rev-vdW-DF2 run on CH3C(C)CH2 adsorbed on W(110) (remark: this method missed its lab check) finished: formation energy (reference species: CH4(g), H2(g)) = 2.08 eV
HSE06 on r2SCAN geometries run on amorphous indium gallium zinc oxide with an atomic ratio of In:Ga:Zn = 5:1:6, O atom (bonded to 1 Ga and 2 Zn; 3.41 Å from the defect) at an O vacancy holding one H (charge -1; as H on metal; the missing O was bonded to 4 In; nearest metals In at 1.7 Å, In at 2.2 Å, In at 2.3 Å, In at 2.6 Å and In at 3.7 Å) (remark: such values missed their lab check; a learned potential made the glass; it may ionize in a larger cell; metals trap two of the electrons, and in HSE06 such forms are almost never as stable as charge +1) finished: ¹⁷O quadrupole coupling constant (C_Q) = 4.12 MHz
B2GP-PLYP-D3(BJ)//ωB97X-D3(BJ) run on the gas-phase dissociative ionization e⁻ + MoH2Cl3 → MoH2Cl2 + Cl⁺ + 2 e⁻ (remark: not checked against measurements) finished: reaction threshold energy from thermochemistry at 0 K = 16.24 eV
r2SCAN meta-GGA run on reduced-density amorphous InGaZnO4 (ρ = 5.53 g cm⁻³), O atom (bonded to 2 Ga and 1 Zn; 2.50 Å from the defect) at interstitial H (charge +1; as a hydroxyl; nearest metals In at 2.5 Å, Zn at 2.6 Å, Zn at 2.8 Å, Ga at 2.9 Å and Zn at 3.2 Å) (remark: not checked against measurements; a learned potential made the glass; without the cell's charged background, about 0.2 eV higher per unit of positive charge; with the core hole its sign may differ) finished: initial-state O 1s binding energy relative to the average for oxygen in the defect-free film = 0.21 eV, initial-state O 1s core-level binding energy shift relative to the same atom in the defect-free structure = 0.08 eV
LAK on r2SCAN geometries run on non-crystalline Ga-Zn oxide of metal composition Ga:Zn = 1:2, Ga atom (bonded to 4 O at 1.80 to 1.90 Å), defect-free, quenched sample 2 (remark: such values missed their lab check; a learned potential made the glass; the sign means little, as η is near 1) finished: C_Q(⁷¹Ga) = 14.0 MHz
r2SCAN meta-GGA run on wurtzite ZnO, N at an interstitial site, charge +1, Cs symmetry, local vibrational mode: the 2nd highest of 2, mostly of atoms other than the defect's N, in a phonon gap (remark: its lab check passed, but had no case like this) finished: change in harmonic vibrational frequency on ¹⁸O labelling of one ¹⁶O lying 1.26 Å from the N of the defect = -15.7 cm-1
r2SCAN+rVV10 run on pristine rhodium (111) substrate, C atom (bonded to N and 2 C, and to Rh of the surface; one of 2 alike) of intact adsorbed benzotriazole, coverage 1.01 per nm² finished: C–N bond length = 1.38 Å, shortest C-C bond distance = 1.43 Å, longest C–C bond = 1.46 Å, adsorbate–surface C–Rh bond length = 2.18 Å, height above the topmost non-hydrogen atom of the adsorbate-free surface = 2.0 Å
r2SCAN+rVV10 run on substitutional Zn on the Ge site in a freestanding puckered GeSe monolayer (remark: not checked against measurements) finished: formation energy when neutral (from hcp Zn and diamond-structure Ge) = -0.65 eV
ωB97M-V/SMD//B3LYP-D4 run on aqueous cleavage of the Si-O bond of SiF3-OSi(CH3)3 (a cluster model of a silylated oxide or low-k film) by water, 3 further explicit waters, in pure water, associative path (remark: this method missed its lab check) finished: Gibbs free energy of association of the separated reactants into the reactant complex at 25 °C = 23.4 kJ/mol, Gibbs energy of the first transition state relative to the separated reactants (2 Si-O bonds form, 25 °C) = 65.3 kJ/mol, Gibbs energy change from the separated reactants to the first intermediate (adduct) at 25 °C = 27.4 kJ/mol, ΔG‡ of the second TS (Si–O scission with H transfer, 25 °C) measured from the separated reactants = 45.7 kJ/mol, free energy of intermediate 2 (an adduct) with respect to the isolated reactants at 25 °C = 26.2 kJ/mol, relative Gibbs energy of the third transition state (hydrogen transfer, 25 °C, separated reactants = 0) = 31.0 kJ/mol
r2SCAN-D4//PBE0-D3(BJ) run on gas-phase reaction Mo(OMe)6 → MoH(OMe)5 + HCHO (remark: not checked against measurements) finished: one-step activation enthalpy at 298 K = 208.2 kJ/mol
r2SCAN meta-GGA run on F_i defect in amorphous In-Ga oxide, cation ratio In:Ga = 3:1, charge -1, as a fluoride ion, with F bonded to In at 2.20 Å, In at 2.24 Å (remark: a learned potential made the glass) finished: harmonic frequency of the defect's highest localized mode with the host clamped = 340 cm-1, atoms-in-molecules (AIM) charge on that fluorine atom = -0.80 e
r2SCAN+rVV10 run on Pt(110)/wz-Al0.67Sc0.33N(0001)/Pt(110) heterostructure under short-circuit conditions, 8 cation planes thick, ordered alloy with zigzag chains of the rarer cation, fcc Pt strained to fit the film, abrupt single-domain model (remark: not checked against measurements; the electrode is strained by up to 6.5%) finished: out-of-plane polarization ratio P_mid-film/P_bulk = 98 %
DD-r2SCAN run on α-quartz SiO2 in P3221, Y on Si's site, in its lowest form at each charge (remark: the supercell may bias an open shell's anisotropy; not checked against measurements) finished: lowest principal value of the force dipole tensor at defect charge q = 0 (positive when it dilates the crystal) = -2.3 eV, intermediate eigenvalue of the elastic dipole tensor in charge state 0 (positive for lattice expansion) = 3.1 eV, largest eigenvalue of the defect force-dipole tensor at charge 0 (positive when the defect expands the lattice) = 13.1 eV
rev-vdW-DF2 run on rutile CoF2 (remark: open d shells are described poorly without a U) finished: phonon cutoff frequency ν_max, excluding LO–TO splitting = 481 cm-1, E_ZPE = 0.047 eV atom⁻¹, vibrational contribution to the molar entropy at 298 K, per mole of formula units = 74.3 J/(mol K)
B2GP-PLYP-D3(BJ)//ωB97X-D3(BJ) run on gas-phase dissociative ionization e⁻ + Hdmpd → CH3C(CH)CH3 + CH3CCH2⁺ + 2 e⁻, parent molecule: 2,4-dimethyl-1,3-pentadiene (remark: this method's mean absolute error is over its lab check's limit) finished: reaction threshold energy from thermochemistry at 0 K = 12.15 eV
CCSD(T)//PBE0-D3(BJ) run on gas-phase reaction ZnMe(CH2Ph) → ZnMe + CH2Ph (remark: the same calculation in ωB97M-V missed its lab check) finished: BDE_298 = 269.8 kJ/mol
B2GP-PLYP-D3(BJ)//ωB97X-D3(BJ) run on gaseous AuCl(PH3), name: chloro(phosphine)gold (remark: not checked against measurements; the ion may have a lower form) finished: electron affinity (adiabatic) = 0.21 eV, VDE (anion) = 1.42 eV
HSE06 on r2SCAN+rVV10 geometries run on Al0.67Sc0.33N:Be (rock salt, 18.8 cation% Be, 6.25% of N sites vacant for charge compensation), stress-free, one quasi-random Al23Sc16Be9N45 cell (remark: this method missed its lab check) finished: calculated band gap (counting any defect levels) = 2.4 eV
HSE06 on r2SCAN+rVV10 geometries run on aluminum-doped zinc blende Ga0.75Sc0.25N, 25 at.% on the cation sublattice, stress-free, one quasi-random Ga24Sc12Al12N48 cell (remark: not checked against measurements) finished: VBM position with the wurtzite VBM as zero, anion-aligned = -0.11 eV, conduction band edge position relative to the wurtzite conduction band edge, aligned at the anions = -0.23 eV
scalar-relativistic r2SCAN run on free pair of neutral tin and osmium atoms, lowest electronic state found, spin-unrestricted finished: net number of unpaired electrons at 0.4 Å = 2, net number of unpaired electrons at 0.6 Å = 0.00, net number of unpaired electrons at 0.7 Å = 0.00, net number of unpaired electrons at 0.8 Å = 0.00, net number of unpaired electrons at 0.9 Å = 0.00, net number of unpaired electrons at 1 Å = 0.00
HSE06+rVV10 on r2SCAN+rVV10 geometries run on one Ru atom on free-standing graphene with a single C vacancy, at 4% biaxial tension (remark: not checked against measurements; leaving the opening costs more) finished: out-of-plane migration barrier through the layer from the landing site = 2.14 eV
harmonic transition-state theory on RPBE//rev-vdW-DF2 run on the reaction CHCHCCCHO* → CCCHO* + C2H2* on Mo(321) finished: log10 of the forward rate constant in s⁻¹ at 200 °C = 8.0, log10 of the forward rate constant in s⁻¹ at 300 °C = 8.9, log10 of the forward rate constant in s⁻¹ at 400 °C = 9.5, log₁₀(k_−1/s⁻¹), reverse step, per site with θ = 1 for each reacting adsorbate, T = 300 °C = 1.3
harmonic transition-state theory on r2SCAN+rVV10//rev-vdW-DF2 run on the reaction SiF2I* → SiF2* + I* on Si-terminated MnP-type RhSi(011) (axes b < a < c) (remark: the same calculation in rev-vdW-DF2 missed its lab check on barriers; the saddle has no imaginary mode on a rigid slab) finished: log10 of the forward rate constant in s⁻¹ at 200 °C = 12.2, log10 of the forward rate constant in s⁻¹ at 300 °C = 12.2, log10 of the forward rate constant in s⁻¹ at 400 °C = 12.2, log₁₀(k_−1/s⁻¹), reverse step, per site with θ = 1 for each reacting adsorbate, T = 300 °C = 8.3
ωB97X-D3(BJ) run on gaseous P(OMe)3, name: trimethoxyphosphine finished: shortest center-to-ligand P-O distance = 1.610 Å, longest center-to-ligand P–O distance = 1.644 Å, smallest O–P–O bond angle = 96 degrees, largest O–P–O bond angle = 103 degrees